Simulation summary

Task: estimate the r²SCAN+rVV10 result for Si(OEt)4 adsorbed on Ir(111), with a quarter layer of O in fcc hollows (2×2) (molecular adsorption, coverage 0.98 nm⁻²) (remark: at best metastable, as a reacted form is lower in r2SCAN+rVV10).
Answer: surface deformation energy 0.02 eV, adsorbate distortion energy 0.27 eV, interaction energy of the strained adsorbate and surface in the distortion/interaction analysis -1.76 eV and E$_{ads}$,nl (nonlocal dispersion part of the adsorption energy) -1.04 eV

Task: estimate the r²SCAN+rVV10 result for TaCl$_{5}$ adsorbed on H-terminated Ge(100)-(2×1) with one H per dimer atom (molecular adsorption, coverage 0.78 nm⁻²).
Answer: surface deformation energy 0.11 eV, adsorbate distortion energy 0.21 eV, interaction energy of the strained adsorbate and surface in the distortion/interaction analysis -1.15 eV, E$_{ads}$,nl (nonlocal dispersion part of the adsorption energy) -0.45 eV, change in vibrational zero-point energy (ZPE) due to adsorption 0.01 eV and ω$_{max}$ of the adsorbate (harmonic) 399 cm^-1